| Compound | Symmetry | Theory | Remark | E_mix (ref. ScSbS₃ and ScAsS₃, both P21/m) [meV per atom] |
|---|---|---|---|---|
| Sc₂SbAsS₆ | Pm, monoclinic | HSE03 | doubtful: it includes the strain energy of another functional's geometry | 5.916 |